BaCaBeSb2 (Cmc21), under biaxial strain of +1.6% in the (100) plane by PET-OMat-S (machine-learned potential) → lowest optical phonon at the zone centre (negative if imaginary) 51.23 cm⁻¹
TiTaNb6 (Amm2) by HSE → lowest optical phonon at the zone centre (negative if imaginary) 80.49 cm⁻¹